Calculated properties

When a Se vacancy with added F near the interface of amorphous Al$_{2}$O$_{3}$ on monolayer WSe$_{2}$ (1.6 Å from interface 1 in monolayer WSe$_{2}$) is calculated with TASK (remark: one site in one model; one charge is only metastable; includes a wider rearrangement of the stack; the same calculation in HSE06 missed its lab check), the E$_{t}$ − E$_{V}$ (0/-1, ML WSe$_{2}$) is -0.35 eV.
We ran HSE06+D3(BJ) on a vacant N site near the interface between a monolayer of WSe$_{2}$ and its h-BN overlayer (5.1 Å into the h-BN from interface 1, at a site bonded to 3 B) (remark: one site in one model; includes a wider rearrangement of the stack; this method missed its lab check) and found that its E$_{t}$ − E$_{V}$ (+1/0, ML WSe$_{2}$) is 1.72 eV, its trap depth ε(+1/0) below the monolayer WSe$_{2}$ CBM is 0.03 eV, its transition level above valence band of h-BN (+1/0) is 3.23 eV and its transition level below conduction band of h-BN (+1/0) is 2.30 eV.
When an O vacancy near the interface of amorphous HfO$_{2}$ on one-layer WSe$_{2}$ (distance to interface 1 = 3.2 Å, in a-HfO$_{2}$, Hf coordination number 3) is calculated with HISS (remark: one site in one model; a nearby site is lower; a lower state of another sort isn't counted; the defect moves or rebonds away from this site; a lower structure may be missing; the same calculation in HSE06 missed its lab check), the E$_{t}$ − E$_{V}$ (+2/+1, ML WSe$_{2}$) is 1.45 eV.